DFT results

DFT-PBEsol predicts that LaO6Sr2Ta [R-3] has a bulk modulus B of 128 GPa.

PET-MAD-S 1.6 (machine-learned potential) gives AgCu2PSe4 [I-42m] a bulk modulus B of 61 GPa.

DFT-PBEsol gives MoAu6Zn [P4/mmm] a bulk modulus B of 154 GPa.

MACE-MPA-0 (machine-learned potential) predicts that Hg3Mg3Se5Te [P3m1] has a bulk modulus B of 39 GPa.